DFT results

According to ωB97M-V//ωB97X-D3(BJ), gaseous GaCl(AsH3) (name: (arsine)chlorogallium) has a proportion of Ga 4s character in the vertically ionised molecular orbital of 39 %, a proportion of Cl 3p character in the vertically ionised molecular orbital of 26 %, a proportion of As 4p character in the vertically ionised molecular orbital of 14 %, a proportion of Ga 4p character in the vertically ionised molecular orbital of 10 %, a proportion of As 4s character in the vertically ionised molecular orbital of 4 % and a proportion of H 1s character in the vertically ionised molecular orbital of 4 %. At the PBEsol level, Co substituting for Al at the Σ5 (310)[001] symmetric tilt grain boundary in RuAl with the CsCl structure (solute coverage of one atom per 0.84 nm²) (remark: not checked against measurements; the host has moments that may be an artifact) shows a Δ(2γ_int) per solute atom in the Rice-Wang model, solute in the as-cleaved position (negative = embrittling) of 0.64 eV.